When Sc₂GeI₂ in R3̄m, No. 166 is calculated with phonons at Γ and the response to a field (r2SCAN+rVV10), the DC dielectric constant specified in the AMSET settings is 20.2 and the effective phonon energy for polar optical scattering is 31 meV.
We ran phonons at Γ and the response to a field (r2SCAN) on kesterite Cu₂ZnSiS₄ in I4̄, No. 82 (temperature: 300, bands: hse06, carriers: holes, doping: 19) and found that its DC dielectric constant specified in the AMSET settings is 8.9 and its effective phonon energy for polar optical scattering is 41 meV.